A substitutional Al impurity at the Si site neighboring a substitutional F impurity at the O site in quartz (SiO₂) [P3₂21] (lowest formation energy configuration for each q) was studied in HSE06 (remark: the pair may not be bound; its two charges lie on unlike sites or axes; not checked against measurements), where its (0/-2) charge transition level above the VBM equals 6.69 eV.
Within LAK on r²SCAN geometries, an O atom (bonded to 2 Ga and 1 Zn; 2.91 Å from the defect) at an O vacancy holding one H (charge -1; as H on metal; the missing O was bonded to 2 In and 2 Zn; nearest metals Zn at 1.7 Å, In at 1.8 Å, Zn at 2.0 Å, In at 2.4 Å and In at 3.5 Å) in amorphous InGaZnO_x (In/Ga/Zn molar ratio 2/1/3) (remark: such values missed their lab check; a learned potential made the glass; it may ionize in a larger cell; metals trap two of the electrons, and in HSE06 such forms are almost never as stable as charge +1) is found to have an oxygen-17 quadrupolar coupling C_Q of 4.29 MHz.
Within r²SCAN-D4/SMD//B3LYP-D4, H₃O⁺-assisted cleavage of the Ti–O bond by HF in water for the Ti(OH)₂F-OTi(OH)₃ cluster model of TiO₂ (microsolvated by 3 additional H2O, c(preassociated etchant) = 1 mol/L, entering ligand first adds to the metal center) (remark: this method missed its lab check; the metal has fewer neighbors than in many solids, so may react far more easily than its film; the metal may hold too few waters; ωB97M-V's barriers on metals are below measured ones; forms with a further bridge, which can be much lower, were left out) is found to have an overall free-energy barrier ΔG‡ (25 °C, largest climb from the reactants or any earlier minimum) of 64.4 kJ mol⁻¹ and a per-bond log10 TST rate (rate in s⁻¹) for 1 M preassociated etchant at T = 25 °C of 1.5.
Within HSE06 ΔSCF on r²SCAN+rVV10 geometries, a Cl atom (in AlCl2; bonded to Al, and to Hf of the surface; accepting an H bond from O) of the adsorbed product of the step O-H* + AlCl3 → O-AlCl2* + HCl on monoclinic HfO₂(001) hydroxylated to 7.6 bridged OH groups/nm² (coverage = 0.95/nm2) (remark: not checked against measurements; the product may have lower forms) is found to have a ΔBE(Cl 2p3/2) vs. Cl bonded to Al in AlCl₃(g) of -2.65 eV.
Within r²SCAN + one-dimensional multiphonon theory with HSE06 coupling, a substitutional Hg impurity at the Al site in alpha-Al₂O₃ (total magnetic moment 0 μB for q = -1 and 1 μB for q = -2) (remark: from an extrapolated curve; such values missed their lab check badly, and real capture can be far faster) is found to have a direct multiphonon-emission cross section for conduction-band electron capture at 300 K, q = -1 of 2.6e-16 cm².
A substitutional Sc impurity at the Al site in AlInP₂ [P4̄m2] was studied in r2SCAN, where its Bader charge of the Sc atom in charge state 0 equals 1.74 e.
Within HISS, an O dangling bond with a single Ge back-bond near the GeO₂/Ge(111) interface (5.3 Å deep in a-GeO₂, measured from interface 2) (remark: one site in one model; shallow levels aren't counted) is found to have a stable charge state throughout the Ge band gap of -1 e.
A C atom (bonded to 3 H and N; C-N 1.49 Å; one of 6 alike) of intact adsorbed Ti(NMe2)4 on adsorbate-free β-Si₃N₄(0001) (coverage = 0.67/nm2) was studied in HSE06 ΔSCF on r²SCAN+rVV10 geometries (remark: not checked against measurements; the surface is metastable, as it has a lower form; at best metastable, as a reacted form is lower), where its carbon 1s core-level binding-energy shift relative to C bonded to 3 H and N in gaseous Ti[N(CH3)2]4, mean of 8 atoms of this kind equals 0.54 eV.
Within r2SCAN, a substitutional N impurity at the O site in cubic Y₂O₃ [Ia3̄] (total magnetic moment 0 μB for q = +1 and 1 μB for q = 0) (remark: one charge is never the lowest (negative U); the spin is unsure; from an extrapolated curve; such values missed their lab check) is found to have a lattice relaxation energy in charge state +1, starting from the relaxed structure of charge state 0 of 1.37 eV.
Within HSE06, the arsenic vacancy near the interface between Al₂O₃ and In-terminated InAs(001) (8.2 Å into the InAs from interface 2, the lower cation-terminated (001) face of InAs against Al2O3, at a site bonded to 4 In) (remark: one site in one model) is found to have a total spin moment in charge state +2 of 1 Bohr magnetons, a smallest In-In interatomic distance across the vacant site (charge state +2) of 4.45 Å and a Hirshfeld spin population of the most spin-polarized atom, In, charge state +2 of 0.35 Bohr magnetons.
Within optB86b-vdW on r²SCAN geometries, a substitutional Pd impurity at the C site in WC [P6̄m2] (remark: not checked against measurements) is found to have a Pd impurity formation energy, referenced to bulk Pd and diamond of 7.82 eV.
A Zn atom (bonded to 3 O and 1 H; to 4 O without the defect; 1.92 Å from the defect) at an O vacancy holding two H (charge 0; as two H on metals; the missing O was bonded to 4 Zn; nearest metals Zn at 1.6 Å, Zn at 2.1 Å, Zn at 2.1 Å, Zn at 2.7 Å and Zn at 3.5 Å) in gallium zinc oxide (amorphous, 1 Ga per 5 Zn) was studied in HSE06 on r²SCAN geometries (remark: such values missed their lab check; a learned potential made the glass; includes a lasting rearrangement of the glass), where its ⁶⁷Zn quadrupolar coupling constant C_Q equals 21.6 MHz.
Within r2SCAN, an O vacancy with added H near the SiO₂/Si(001) interface (1.1 Å deep in a-SiO₂, measured from interface 1) (remark: one site in one model; this method missed its lab check) is found to have a Si–H bond length in charge state +1 of 1.465 Å, a ν̃_harm(Si-H), charge state +1 of 2324 cm⁻¹, an anharmonic Si-H stretch LVM frequency, charge state +1 of 2265 cm⁻¹, a harmonic ω(Si-D) at charge state +1 of 1672 cm⁻¹ and an anharmonic Si-D stretch wavenumber at charge state +1 of 1642 cm⁻¹.
Pt on Si's site in 3C-SiC [F-43m] (net spin 2 μB at charge 0 and 3 μB at charge -1) was studied in r2SCAN (remark: the spin is unsure; the carrier changes its orbital on the way; such barriers missed their lab check, and real ones can be far lower), where its classical barrier for electron capture at charge state 0 (configuration-coordinate diagram) equals 0.00 eV, its Marcus barrier for electron capture in charge state 0 equals 0.00 eV and its hole capture barrier from Marcus theory (initial charge state -1) equals 1.28 eV.
A substitutional Ge impurity at the As site in Al₃InAs₄ [P4̄3m] (alloy with an ordered atomic arrangement) was studied in HSE06 (remark: not converged with the cell's size; a charge may not be stable; not checked against measurements), where its (+1/0) charge transition level above the VBM equals 0.01 eV and its (+1/0) charge transition level below the CBM equals 2.14 eV.
the reaction cyclo[CH2CH2CH2CHCH2CH2CHCH]* → cod* + H* on Rh(100) (cod: 1,5-cyclooctadiene) was studied in r²SCAN+rVV10//rev-vdW-DF2 (remark: the same calculation in rev-vdW-DF2 missed its lab check), where its ETS − EIS, with the adsorbed reactant as initial state equals 0.45 eV.
Within optB88-vdW//rev-vdW-DF2, the reaction RuCp2* → Ru(cyclo[CCHCHCHCH])(Cp)* + H* on Ru(0001) precovered with 7.5 CO per nm² (cell cross-section 1.59 nm^2) (remark: the same calculation in rev-vdW-DF2 missed its lab check on clean surfaces' barriers; any barrier to entering the layer is left out) is found to have a saddle-point energy with respect to the gaseous reactant of -0.94 eV.
Within harmonic transition-state theory on optB88-vdW//rev-vdW-DF2, Cl atom transfer from adsorbed Al(CH₃)₂Cl to the Al-terminated Ni₂Al₃(101̄1) surface, leaving Al(CH₃)₂* (remark: the same calculation in rev-vdW-DF2 missed its lab check on barriers) is found to have a log10 of the forward rate coefficient in s⁻¹ at 200 °C of 9.8, a log10 of the forward rate coefficient in s⁻¹ at 300 °C of 10.3, a log10 of the forward rate coefficient in s⁻¹ at 400 °C of 10.7, a log10 of the reverse rate constant in s⁻¹ at 300 °C, per site at unit coverages of 9.8 and a log10 of the reactive sticking probability at 300 °C of 0.0.
An In atom (bonded to 6 O at 2.09 to 2.34 Å) in amorphous InGaZnO_x (In/Ga/Zn molar ratio 3/1/1) (pristine structure from quench run 7) was studied in r2SCAN (remark: such values missed their lab check, which had only other elements; a learned potential made the glass), where its ¹¹⁵In quadrupolar coupling constant C_Q equals -176 MHz and its EFG asymmetry parameter η equals 0.63.
The band of the antisymmetric Mo-O stretch of O bonded to La and Mo (2 modes per cell) at the reacting site after the step MoO2Cl2 → MoO2Cl* + Cl* on clean hexagonal La₂O₃(0001) (supercell cross-section 1.2 nm²) was studied in rev-vdW-DF2 (remark: not checked against measurements; the product may have lower forms), where its IR intensity per cell from the dynamic dipole normal to the surface equals 0.9 km/mol.
the transition state for diffusion of B into the Al-terminated γ-TiAl(110) surface (indices of the four-atom cell, 1.5 B atoms/nm², between its most stable site on the surface and that up to 2.15 Å deep) was studied in rev-vdW-DF2, where its wavenumber ν̃ of the lower of two localised B modes across the path in a static lattice equals 457 cm⁻¹ and its higher frequency of the two B modes orthogonal to the reaction coordinate in a rigid host equals 750 cm⁻¹.
Within HSE06, a substitutional F impurity at the O site neighboring a substitutional N impurity at the O site in zircon-type ZrSiO₄ (charge +1, spin 1/2, about Cs symmetry, nucleus: N with 1 Si at 1.74 Å and 2 Zr at 2.22 to 2.30 Å, part of the defect and with the most spin) is found to have a ¹⁴N principal hyperfine coupling constant (smallest in magnitude) of -14.9 MHz, a nitrogen-14 hyperfine interaction tensor eigenvalue with the middle absolute value of -16.7 MHz, an A(¹⁴N) principal value (largest in magnitude) of 101 MHz and a core-polarization correction to the ¹⁴N Fermi-contact hyperfine coupling of -39.0 MHz.
An added N atom (bonded to 2 H at 1.01 Å and 1 C at 1.43 Å; 0.6 Å into the amorphous SiO2 from the interface at the Si face (0001) of 4H-SiC) at a regular C-C bond with added NH (charge 0; 0.1 Å into the 4H-SiC from the interface at the Si face (0001) of 4H-SiC) in a stack of model 4 of the polar SiO₂/4H-SiC interfaces was studied in HSE06 ΔSCF (remark: atoms' shifts narrowly missed their lab check; one small model of the interface; a bond of the stack has broken; the named bond stays whole, and another breaks), where its N 1s BE (vs. 4H-SiC VBM, calibrated to one measured line) equals 396.68 eV.
Within HSE06, V_O–2H complex near the interface of a-Al₂O₃ on a-SiO₂ (1.2 Å deep in a-Al₂O₃, measured from interface 1) (remark: one site in one model; includes a wider rearrangement of the stack; an unsure charge correction; a lower structure may be missing; not checked against measurements) is found to have an energy change on passivation, atoms exchanged with H₂ molecules, Fermi level at midgap of amorphous Al₂O₃ (negative if exothermic) of 0.36 eV.
Within ωB97M-V//ωB97X-D3(BJ), the gas-phase dissociation NbCl5(PMe3)⁺ → NbCl4(PMe3) + Cl⁺ (remark: not checked against measurements) is found to have a 0 K dissociation energy of 7.04 eV.
Within PBEsol, Ca+Mo co-substituted ZrO₂ with the tetragonal P42/nmc structure (cation-site fractions: 6.25% Ca, 6.25% Mo) (fully relaxed Zr₂₈Ca₂Mo₂O₆₄ supercell, one special quasi-random structure) (remark: the same calculation in r2SCAN+rVV10 missed its lab check) is found to have an energy relative to the polar orthorhombic Pca2_1 phase of -15.6 meV per formula unit.
The reaction Hf-O + NH3 → Hf-NH2 + H-O of one molecule with one Hf-O bond in HfAl₂O₅ in non-crystalline form (one site picked for a low-lying product, d(Hf–O) = 1.96 Å, ∠Hf–O–Hf = 139°, attacked Hf bound to 6 O, leaving O to 2 Hf) was studied in transition-state theory on r²SCAN+rVV10 (remark: not checked against measurements; a learned potential made the glass; other bonds change too; may be several orders of magnitude too high; the search is unsure in glasses with a metal; includes the molecule's move from another atom, where it may react more easily; leaves out any barrier to the bond's final parting; no tunnelling or back reaction), where its lg k at 25 °C (rate constant k in s⁻¹, reactant molecule already beside the bond) equals -2.2.
Within r2SCAN, Mo substituting for Cu at the Σ5 (310)[001] symmetric tilt grain boundary in fcc Cu (one Mo atom per 0.20 nm² of boundary, pulled along its normal at 0 K with the lateral lattice held, 40-site bicrystal 3.6 Å across at its narrowest with boundaries 12 Å apart) (remark: not checked against measurements) is found to have a gain in theoretical tensile strength over the clean boundary (negative if weakened) of 21.7 %.
Within HSE06, a vacant Si site near the interface of Al₂O₃ on 4H-SiC(0001) (0.8 Å into 4H-SiC from interface 1, the Si face (0001) against Al₂O₃, site bonded to 3 C + 1 O) (remark: one site in one model; a metastable level; the defect moves or rebonds away from this site; not converged with the cell's size; this method missed its lab check) is found to have a defect level (-3/-4) above EV of 4H-SiC of 1.38 eV, a -3/-4 ionization level below the CBM of 4H-SiC of 1.76 eV, a (-3/-4) charge transition level above the VBM of amorphous Al₂O₃ of 2.97 eV and a (-3/-4) charge transition level below the CBM of amorphous Al₂O₃ of 2.46 eV.
A C atom (bonded to O and 2 C, and to N of the surface) of intact adsorbed hexafluoroacetylacetone (enol) on AlN(101̄0) (clean surface) (coverage = 1.08/nm2) was studied in PBEsol ΔSCF on r²SCAN+rVV10 geometries (remark: not checked against measurements; at best metastable, as a reacted form is lower), where its XPS chemical shift of C 1s referenced to C bound to O and 2 C in gaseous Hhfac, with bond lengths to heavy atoms of 1.31, 1.36 and 1.52 Å equals -0.98 eV.
An O atom (neighbours Zn at 1.94 Å (which has 4 O), Ga at 1.95 Å (5 O), Zn at 2.00 Å (5 O), Zn at 2.06 Å (5 O)) in gallium zinc oxide (amorphous, 1 Ga per 2 Zn) (pristine, quenched model 3, 1 eV broadening, energies calibrated against the measured ZnO peak) was studied in LAK with a full core hole on r²SCAN geometries (remark: not checked against measurements; a learned potential made the glass), where its O K-edge absorption cross section at the 1st of 2 peaks equals 1.18 Mb and its O K-edge XAS peak cross-section (peak 2 of 2) equals 0.73 Mb.
one Cl atom replacing one O atom in a-InGaZnO₄ at a reduced density of 5.53 g/cm³ (at the oxygen site bound to gallium at 1.81 and 1.90 Å and to indium at 2.14 Å before defect formation) was studied in r2SCAN (remark: a learned potential made the glass; not checked against measurements; one site in one model), where its incorporation energy of ½Cl₂ into the O vacancy (initial charge 0, final charge +1, Fermi energy at the CBM, negative if exothermic) equals -2.21 eV and its incorporation energy of ½Cl₂ into the O vacancy (initial charge +2, final charge +1, Fermi energy at the CBM, negative if exothermic) equals -1.51 eV.